Sr2CaI6 [C2/m] / r²SCAN+rVV10 / effective mass of electrons 0.64 m_e
cubic Cu3AgK4F12 [Im-3m] / r²SCAN / effective mass of electrons 1.00 m_e
C10H15ClN4OSZn [P-1] / r²SCAN+rVV10 / effective mass of electrons 30.00 m_e
RbReO3S [P21/c] / r²SCAN / effective mass of electrons 5.80 m_e
monoclinic BiAc2K3Se6 [C2/m] / r²SCAN+rVV10 / effective mass of electrons 1.10 m_e
cubic ordered In0.875Al0.125As [F-43m] / r²SCAN+rVV10 / effective mass of electrons 0.04 m_e
rhombohedral In2S3 [R-3c] / r²SCAN / effective mass of electrons 0.11 m_e
monoclinic C15H17NO3 [P2_1] / r²SCAN+rVV10 / effective mass of electrons 3.50 m_e
KNaRuO4 [P21/m] / r²SCAN / effective mass of electrons 26.00 m_e
monoclinic KH3FPO4 [P2_1/c] / r²SCAN / effective mass of electrons 0.55 m_e
orthorhombic TlAsO4 [Cmcm] / r²SCAN / effective mass of electrons 0.29 m_e
NdBrCl2 [P21/m] / r²SCAN+rVV10 / effective mass of electrons 1.20 m_e
monoclinic CaSnP2O8 [C2/c] / r²SCAN / effective mass of electrons 0.71 m_e
tetragonal CrBa3O5 [I4/mcm] / r²SCAN+U / effective mass of electrons 1.30 m_e
KCuSeBr6 [C2] / r²SCAN+rVV10 / effective mass of electrons 2.30 m_e
monoclinic Ca3P14 [P2_1/c] / r²SCAN / effective mass of electrons 0.83 m_e
BaSr3Te4 [Pm-3m] / r²SCAN+rVV10 / effective mass of electrons 0.37 m_e
trigonal PdTl2F6 [P-3m1] / r²SCAN / effective mass of electrons 5.20 m_e
monoclinic NaK5I6 [C2/m] / r²SCAN+rVV10 / effective mass of electrons 0.34 m_e
cubic Cr4AlAuS8 [F-43m] / r²SCAN / effective mass of electrons 0.93 m_e
apatite-type V3Pb5O12F / r²SCAN / effective mass of electrons 3.90 m_e
Ca5TeSe4 [I4/m] / r²SCAN+rVV10 / effective mass of electrons 0.40 m_e
KNa2TaO4 [I-42m] / r²SCAN / effective mass of electrons 0.60 m_e
monoclinic SnCrRbSe4 [Pm] / r²SCAN+rVV10 / effective mass of electrons 0.58 m_e
orthorhombic HfLi2Se2S [Immm] / r²SCAN / effective mass of electrons 0.45 m_e
triclinic C9H7N3OS [P-1] / r²SCAN+rVV10 / effective mass of electrons 8.00 m_e
LaHCl2 [R3m] / r²SCAN+rVV10 / effective mass of electrons 4.80 m_e
monoclinic NpLa2Na3Se6 [C2/m] / r²SCAN+rVV10 / effective mass of electrons 0.59 m_e
beta-ReCl4 / r²SCAN+rVV10 / effective mass of electrons 20.00 m_e
orthorhombic BaMn2O8 [Fddd] / r²SCAN / effective mass of electrons 6.80 m_e
monoclinic Ti2K3Br9 [P2_1] / r²SCAN+U+rVV10 / effective mass of electrons 20.00 m_e
hexagonal Os2Mg4LiH13 [P6_3/mmc] / r²SCAN / effective mass of electrons 0.93 m_e